Simulation summary

* V_O near the interface of SiO2 and Si3N4, with SiO2 on top, a-SiO2 side, 5.1 Å from interface 1, site with 2 Si nearest neighbors: DFT-HSE06 (remark: one site in one model; a metastable level; includes a wider rearrangement of the stack; not converged with the cell's size; this method missed its lab check; includes rebonding) mass-weighted displacement ΔQ between the charge states (+2/+1) 7.0 amu^½ Å
* HfHNCl(ads) → HfHN(ads) + Cl(ads) on HfN(100) with mixed Hf/N termination: harmonic transition-state theory on RPBE//rev-vdW-DF2 (remark: the program warned about an electronic state) log10 of the forward rate constant in s⁻¹ (200 °C) 4.1, log10 of the forward rate constant in s⁻¹ (300 °C) 5.6, log10 of the forward rate constant in s⁻¹ (400 °C) 6.7, log10 of the backward rate constant in s⁻¹ (300 °C, per site at unit coverages) 8.6
* LuAl2 in Fd-3m, cubic, V_Lu: DFT-r2SCAN (remark: not checked against measurements) migration volume 3.9 Å³, Vineyard attempt frequency 1.5 THz, magnitude of the saddle's imaginary frequency 1.5 THz
* α-Al2O3 in R-3c, C on Al's site next to a vacancy of Al, charge -2: DFT-r2SCAN Bader charge of Al (one atom 1.6 Å from the defect's centre) 2.51 e, Bader charge of O (mean over 3 atoms 1.8 Å from the defect's centre) -1.67 e, Bader charge of O (mean over 3 atoms 2.1 Å from the defect's centre) -1.38 e, Bader charge of O (mean over 3 atoms 3.0 Å from the defect's centre) -1.67 e, Bader charge of O (mean over 3 atoms 4.3 Å from the defect's centre) -1.64 e, Bader charge of O (mean over 3 atoms 5.1 Å from the defect's centre) -1.64 e